First-principles data

compound & system & method & remark & electron collisional ionisation rate coefficient in a Maxwellian plasma with kT_e = 2 eV [m³/s] & electron collisional ionisation rate coefficient in a Maxwellian plasma with kT_e = 3 eV [m³/s] & electron collisional ionisation rate coefficient in a Maxwellian plasma with kT_e = 5 eV [m³/s] & electron collisional ionisation rate coefficient in a Maxwellian plasma with kT_e = 10 eV [m³/s] \\
\hline
gaseous InCl2(OH2) & name: aquadichloroindium & binary-encounter-Bethe (BEB) theory on G0W0 levels//ωB97X-D3(BJ) & not checked against measurements & 4.2e-16 & 3.3e-15 & 2.1e-14 & 1e-13 \\
gaseous Ge(OH)(dmamp) & name: (1-dimethylamino-2-methyl-2-propoxo)(hydroxo)germanium & binary-encounter-Bethe (BEB) theory on G0W0 levels//ωB97X-D3(BJ) & not checked against measurements & 7.7e-16 & 5.7e-15 & 3.6e-14 & 1.9e-13 \\
gaseous SbCl2(OMe) & name: dichloro(methoxo)antimony & binary-encounter-Bethe (BEB) theory on G0W0 levels//ωB97X-D3(BJ) & not checked against measurements & 3.1e-16 & 3e-15 & 2.1e-14 & 1.1e-13 \\
gaseous GaH2(SMe) & name: dihydrido(methanethiolato)gallium & binary-encounter-Bethe (BEB) theory on G0W0 levels//ωB97X-D3(BJ) & not checked against measurements & 4.1e-16 & 3e-15 & 1.8e-14 & 8.7e-14 \\
gaseous SiCl4(PMe3) & name: tetrachloro(trimethylphosphine)silicon & binary-encounter-Bethe (BEB) theory on G0W0 levels//ωB97X-D3(BJ) & not checked against measurements & 6.8e-16 & 6e-15 & 4.1e-14 & 2.2e-13 \\
gaseous MgCl(NEtMe) & name: chloro(ethylmethylamido)magnesium & binary-encounter-Bethe (BEB) theory on G0W0 levels//ωB97X-D3(BJ) & not checked against measurements & 6.6e-16 & 4.6e-15 & 2.7e-14 & 1.3e-13 \\
gaseous Ru(tBu-dad) & name: (1,4-di-tert-butyl-1,4-diazabutadiene)ruthenium & binary-encounter-Bethe (BEB) theory on G0W0 levels//ωB97X-D3(BJ) & not checked against measurements; a ground state's spin is unsure & 4.2e-15 & 1.9e-14 & 8.4e-14 & 3.5e-13 \\
gaseous AlCl(NHMe) & name: chloro(methylamido)aluminium & binary-encounter-Bethe (BEB) theory on G0W0 levels//ωB97X-D3(BJ) & not checked against measurements & 4.9e-16 & 3.5e-15 & 2e-14 & 9.6e-14 \\
gaseous TaF5(OMe2) & name: (dimethyl ether)pentafluorotantalum & binary-encounter-Bethe (BEB) theory on G0W0 levels//ωB97X-D3(BJ) & not checked against measurements & 6.6e-17 & 1e-15 & 1.1e-14 & 7.8e-14 \\
gaseous AlCl2(NSi2H6) & name: dichloro(disilylamido)aluminium & binary-encounter-Bethe (BEB) theory on G0W0 levels//ωB97X-D3(BJ) & not checked against measurements & 3.3e-16 & 3.4e-15 & 2.6e-14 & 1.4e-13 \\
gaseous SbCl3(PMe3) & name: trichloro(trimethylphosphine)antimony & binary-encounter-Bethe (BEB) theory on Hartree-Fock orbitals with an ωB97M-V threshold & not checked against measurements & 6.5e-16 & 5.2e-15 & 3.4e-14 & 1.8e-13 \\
gaseous Ga(OH)2 & name: dihydroxogallium & binary-encounter-Bethe (BEB) theory on G0W0 levels//ωB97X-D3(BJ) & not checked against measurements & 1.9e-16 & 1.4e-15 & 9e-15 & 4.7e-14 \\